## Li4SeS in P4/mmm
revPBE results
remark: doubtful: it includes the strain energy of another functional's geometry
enthalpy of mixing ΔH_mix from the Fm-3m end members Li2S and Li2Se: 6.905 meV/atom